Computed values

Within DFT-HSE06, rhombohedral AuSn2P (R3m) is found to have a calculated bandgap energy of 0.00 eV.